Compound & Space group & System & Theory & Result \\
\hline
LuGaSn & Imma, no. 74 & - & revPBE & density of states within about 0.2 eV of the Fermi level 0.516 states/eV per atom \\
Nb$_{2}$Ti$_{3}$W$_{3}$N$_{8}$ & P3m1, no. 156 & (0001) plane strained biaxially by +2% & DFT (r2SCAN) & strain normal to the (0001) plane -0.774 % \\